DFT results

Task: estimate the ωB97M-V//r²SCAN+rVV10 result for the etch step (*O)2SiF2 + HF(g) + H2O(g) → (*O)SiF3 + *OH + H2O(g) (HF breaking the Si-O back bond, with H2O as the proton's relay; once the site has reacted with 1 HF) on hydroxylated (101) surface of α-cristobalite SiO2 with 4.9 single silanol groups nm⁻² (1.63 nm² surface cell) (remark: r2SCAN+rVV10 missed its lab check on barriers; the saddle may be that of another motion).
Answer: intrinsic barrier from the adsorbed state 0.74 eV, ETS − E_separated reactants -0.40 eV, reverse barrier from the adsorbed products 0.53 eV and overall barrier height with desorption, max(Ej − Ei) for state j after state i 0.81 eV